With ωB97M-V//ωB97X-D3(BJ), we obtain for the electron-attachment-induced cleavage of vapor-phase Si(SiH3)F2 into neutral Si(SiH3)F and the atomic fluorine anion (remark: not checked against measurements) a 0 K thermochemical threshold energy of 1.93 eV. With rev-vdW-DF2, we obtain for the band of the P-H stretch of PH2 bonded to Si (2 modes per cell) at the reacting site after the step PH3(g) → PH2* + H* (at the two atoms of one dimer (bare Si and bare Si)) on clean Si(001)-(2×1) surface (simulation cell of 2.4 nm²) (remark: not checked against measurements; the product may have lower forms) an I_IR per cell (E ⊥ surface) of 3.6 km/mol. With r²SCAN, we obtain for interfacial N in the Cu(111)/SiO2(0001) coincidence interface (crystalline SiO2, α-quartz structure, O-terminated) (areal solute density 1/0.66 nm⁻², commensurate 4:1 surface cells, θ = 0°, ε(SiO2) = 2.8%, 2.8%) (remark: not checked against measurements; an idealized interface, with no sites tried inside the SiO2) a lowest segregation energy, referenced to an interstitial site in bulk Cu (negative values favour segregation) of -0.46 eV. Calculations on the reaction Ir(acac)* → Ir* + acac* on Al/Ir-terminated IrAl(110) (acac: acetylacetonate) with rev-vdW-DF2 (remark: the saddle is mainly another motion than the bond's breaking) yield an Ir-O bond length in the transition state (breaking bond) of 4.06 Å, a magnitude of the TS imaginary frequency with the slab atoms held fixed of 66 1/cm, a net Bader charge of the adsorbate at the transition state of -2.12 e and a ΔE_ZPE‡ for the forward reaction of -0.02 eV. Calculations on the gas-phase dissociative ionization e⁻ + ZnEt2(PMe3) → ZnEt2 + PMe3⁺ + 2 e⁻ with PBE0-D3(BJ)//ωB97X-D3(BJ) (remark: not checked against measurements) yield a 0 K thermochemical threshold energy of 7.98 eV. With HSE, we obtain for V_O near the a-HfO2/a-InGa3Zn2O8 interface (distance to interface 1 = 4.1 Å, in a-InGa3Zn2O8, nearest neighbors 1 × Ga, 2 × In) (remark: one site in one model) a total spin magnetic moment (q = 0) of 0.00 Bohr magnetons and a minimum In–In distance across the vacancy (q = 0) of 2.99 Å. Calculations on the gas-phase reaction WBr5 + H2 → WHBr4 + HBr with ωB97M-V (remark: spin-orbit coupling is treated only roughly) yield an absolute value of the TS imaginary frequency of 316 1/cm, a transition-state H-H bond length (bond being broken) of 0.991 Å, a breaking W-Br bond length in the transition state of 2.807 Å, a transition-state Br-H bond length (bond being formed) of 1.678 Å and a transition-state W-H bond length (bond being formed) of 1.788 Å. Calculations on the H-vacancy pair (H(i)–Vac(Si)) in zinc blende Si0.5Ge0.5 [F-43m] (an ordered alloy, charge -1, C3v symmetry, atom: the defect's H, with 1 Ge as neighbours) with r²SCAN (remark: the ground state's spin is unsure; another spin is lower in r2SCAN) yield a single-atom spring constant k_max along the stiffest direction with all other atoms clamped of 15.2 eV/Å², an on-site force constant along the intermediate principal axis (all other atoms fixed) of 1.03 eV/Å², a smallest eigenvalue of the on-site force-constant matrix with all other atoms held fixed of 0.96 eV/Å² and a ΔZPE (H − D, harmonic approximation) of 55 meV.